compound & space group & theory & absorption cross section per particle volume (C_abs/V) for a small sphere immersed in water, 400 to 700 nm [μm²/μm³] & absorption cross section per particle volume (C_abs/V) for a small sphere immersed in water, 700 to 1350 nm [μm²/μm³] \\
\hline
Ca₂Y₃Se₆ & C2/m, #12 & r²SCAN+rVV10 & 0.96 & 11 \\
Fe₂CuGa & I4/mmm, #139 & r2SCAN & 20 & 5.3 \\
Ca₄ScGa₅ & P4/mmm, #123 & r2SCAN & 21 & 6.2 \\
Hf3Cu2Ga4 & C2/m & r2SCAN & 13 & 5.6 \\
Sr₂Rh₃As₂ & C2/m, #12 & r2SCAN & 19 & 5.9 \\
NbPdZn₂ & P4/mmm, #123 & r2SCAN & 18 & 4.7 \\
Y₂Ni₆B & Fm3̄m, #225 & r2SCAN & 14 & 4.5 \\
Mg₂WPt₉ & P4/mmm, #123 & r2SCAN & 9.6 & 2.9 \\